Calculated properties

crystal, space group, functional, mean atomic volume [Å³/atom]
LiTlNpI6, P-31c, r2SCAN+U, 43.6
AuZr₄C₂Sb, "P6̄m2, no. 187", r²SCAN, 17.5